First-principles data

Q: What does PET-OMat-S (machine-learned potential) give for ordered Sr₀.₅Ba₀.₅ZrO₃ in Fm3̄m?
A: The energy relative to the ordered Amm2 structure is 3.360 meV atom⁻¹.

Task: estimate the GFN1-xTB (tight binding) result for PbSi₃C₄ in Amm2 (ordered Imm2 structure).
Answer: energy relative to the ordered Amm2 structure 0.006 meV atom⁻¹

Q: What does rSCAN give for ordered Hf₀.₂₅Zr₀.₇₅O₂ in C2/c (remark: doubtful: it includes the strain energy of another functional's geometry)?
A: The energy relative to the ordered Amm2 structure is -0.190 meV atom⁻¹.